Simulation summary

With PBEsol on HSE06 geometries, we obtain for Pd replacing Si in zinc-blende Si0.5Ge0.5 (#216) (an ordered alloy, charge -1, spin 1/2, about C1 symmetry, nucleus: Ge with 4 Si at 2.40 to 2.41 Å, 6.13 Å from the atom with the most spin) (remark: not the lowest state that a search found; the ground state is unsure; sensitive to the k-mesh; rough, as it's sensitive to the k-mesh; the isotropic part lacks core polarization) a ⁷³Ge Fermi contact hyperfine interaction of -8.06 MHz and an anisotropic ⁷³Ge hyperfine coupling constant b (A∥ = a + 2b) of -0.96 MHz. Calculations on the band of the antisymmetric C-H stretch of CH3 bonded to N (the higher in wavenumber of 2 such; 9 modes per cell) at the reacting site after the step Zn-O-H* + Hf(NMe2)4 → Zn-O-Hf(NMe2)3* + HNMe2 (earlier: ZnMe2 binds at O-H and loses Me as CH4, then H2O replaces the grafted group's Me with OH, releasing CH4) on α-cristobalite SiO2(101) with 4.9 single silanols per nm² (1.6 nm² cell) with rev-vdW-DF2 (remark: the product may have lower forms) yield a d_avg of the bonds involved in the stretching mode of 1.105 Å. With r²SCAN, we obtain for Si self-diffusion along the Σ11 (113)[1-10] symmetric tilt grain boundary in diamond-cubic Si (charge 0) (remark: not checked against measurements) a Si self-interstitial atom formation energy of 2.51 eV. Calculations on the dissociation step *RuH2(PF3)2 → *RuH2(PF3) + *PF3 on the (110) facet of RuAl terminated by both Al and Ru with optB88-vdW//rev-vdW-DF2 (remark: this method puts whole depositions too far uphill; a bond is so stretched that an adsorbate may be little more than its pieces; a ligand is bound by another atom than usual) yield a reaction energy E_rxn, non-interacting separate adsorbates of -0.41 eV. Calculations on diffusion of the pair of substitutional Cu and a vacancy on Si sites along the (110) twin boundary in MnP-type NiSi with r²SCAN (remark: not checked against measurements) yield a segregation energy relative to the same defect in bulk NiSi (negative = favourable) of -1.34 eV. Calculations on interstitial F in TiC (Fm-3m) (F takes a site of C and pushes that atom out, under 1 bar each of HF and H2, if no compound forms) with RPBE on rescaled r2SCAN geometries (remark: not checked against measurements) yield a log₁₀ c_eq (dissolved F atoms per host atom, T = 100 °C) of -32.0, a log₁₀ c_eq (dissolved F atoms per host atom, T = 400 °C) of -19.5 and a log₁₀ c_eq (dissolved F atoms per host atom, T = 800 °C) of -13.6. With r²SCAN, we obtain for the recoil ejection of H from the surface of AlN(0001) terminated by NH2 on 75 % and NH3 on 25 % of the top-layer Al atoms (kick along the outward normal to the H atom, which has 1 H-N bond to the surface and is outermost, 1.00 nm² cell at 0 K) a H–N distance (bond to the surface, before recoil) of 1.01 Å, a net Bader charge of the kicked hydrogen atom prior to recoil of 0.43 e and a pre-recoil average Bader net charge of the nitrogen atoms bonded to it of -1.60 e. Calculations on diffusion of interstitial B in hexagonal Hf (hafnium) (#194) (in the fastest direction, within the (001) plane) with r2SCAN + harmonic transition-state theory (remark: this method missed its lab check on diffusivities) yield a log10 of the diffusion coefficient in m²/s at 100 °C of -34.6, a log10 of the diffusion coefficient in m²/s at 400 °C of -21.7, a log10 of the diffusion coefficient in m²/s at 800 °C of -15.7, a diffusion E_a (local Arrhenius slope, 400 °C) of 2.15 eV and a log₁₀ of the diffusivity prefactor in m²/s at 400 °C of -5.6. With r²SCAN, we obtain for an O atom (bonded to 2 In and 2 Ga; to 1 In and 2 Ga without the defect; 2.94 Å from the defect) at interstitial H (charge -1; as H on metal; nearest metals In at 1.7 Å, In at 3.0 Å, Ga at 3.1 Å, Ga at 3.3 Å and Ga at 3.6 Å) in amorphous InGaZnO_x (In/Ga/Zn molar ratio 2/3/1) (remark: not checked against measurements; a learned potential made the glass; usually not the lowest form at this charge; without the cell's charged background, about 0.2 eV higher per unit of positive charge; with the core hole its sign may differ) an initial-state O 1s core-level binding energy shift relative to the O average in the defect-free film of 0.26 eV and an O 1s binding energy shift in the initial-state approximation, relative to the same atom without the defect of -0.26 eV. Calculations on the reaction O(surface) + 2 HF(g) → 2 F(surface) + H2O(g) on initially adsorbate-free β-Ga2O3(010) surface in a rearranged configuration, with O atoms replaced at an areal density of 10.2 nm⁻², each by 2 F (1.37 nm² cell) with r2SCAN+rVV10 (remark: not checked against measurements; a rebuilt layer, which a real surface needn't reach) yield an average reaction energy from 7.3 per nm² to this coverage of -0.76 eV. Calculations on an O atom (bonded to H and C, and to Zn of the surface; donating an H bond to O) of intact adsorbed HCOOH on hydroxylated wz-ZnO(0001) (5.6 μ-OH nm⁻²) (coverage 0.92 per nm²) with HSE06 ΔSCF on r2SCAN+rVV10 geometries (remark: not checked against measurements; the slab has an unscreened polarization field; at best metastable, as a reacted form is lower; a bond of the surface opens) yield a change in oxygen 1s binding energy from that of oxygen bonded to hydrogen and carbon in HCOOH vapor of -4.95 eV. Calculations on gaseous BH2(OSiMe3) (name: (trimethylsiloxy)borane) with binary-encounter-Bethe (BEB) theory on G0W0 levels//ωB97X-D3(BJ) (remark: not checked against measurements) yield a total cross section for ionization by electron impact at 12 eV of 0.271 Å², a total cross section for ionization by electron impact at 15 eV of 1.60 Å², a total cross section for ionization by electron impact at 20 eV of 5.57 Å², a total cross section for ionization by electron impact at 30 eV of 11.2 Å², a total cross section for ionization by electron impact at 50 eV of 15.8 Å² and a total cross section for ionization by electron impact at 70 eV of 16.7 Å². With RPBE//r2SCAN+rVV10, we obtain for the ligand transfer F* + SiCl(CH3)3 → Cl* + SiF(CH3)3, which hands Cl to a top Ga atom (originally bonded to 5 F) on GaF3(01-12) at its fivefold site (2.01 nm² cell) (remark: r2SCAN+rVV10 missed its lab check on barriers; a lower path may exist) an activation energy from the adsorbed state of 0.66 eV, an E_TS relative to the separated reactants of 0.66 eV and a reverse activation barrier relative to the adsorbed products of 0.69 eV. With LC-ωPBE-D3(BJ)/SMD//B3LYP-D4, we obtain for aqueous F⁻/NH4⁺ cleavage of the Ge–Ge bond in Ge(GeH3)2(OH)–GeH3, a cluster model for germanium (3 further explicit waters, etchant at 1 mol/L, its parts already together, direct path with no adduct) (remark: this method missed its lab check) a free energy of the pre-reaction complex with respect to the isolated reactants at 25 °C of 24.4 kJ mol⁻¹, a ΔG of the intermediate vs. separated reactants (bond broken, new group bound to the center, 25 °C) of 131.5 kJ mol⁻¹, a Gibbs energy ΔG of transition state 2 (transfer of hydrogen) relative to the infinitely separated reactants at 25 °C of 142.2 kJ mol⁻¹ and a product-complex free energy at 25 °C, referenced to the free reactants of 40.9 kJ mol⁻¹. With LAK on r2SCAN geometries, we obtain for an In atom (bonded to 5 O; 3.51 Å from the defect) at interstitial H (charge -1; as a hydroxyl; nearest metals Zn at 2.3 Å, Zn at 2.3 Å, Zn at 2.5 Å, Zn at 2.6 Å and Zn at 2.8 Å) in amorphous InGaZnO_x (In/Ga/Zn molar ratio 2/1/3) (remark: such values missed their lab check, which had only other elements; a learned potential made the glass; metals trap two of the electrons, and in HSE06 such forms are almost never as stable as charge +1; includes a lasting rearrangement of the glass) a C_Q (e²qQ/h) of ¹¹⁵In of 209 MHz. Calculations on Ca on W's site in W2N (I41/amd) with optB86b-vdW on r2SCAN geometries (remark: not checked against measurements; the host's order may not be its lowest) yield a solution energy of Ca relative to bulk Ca and bulk W of -0.71 eV.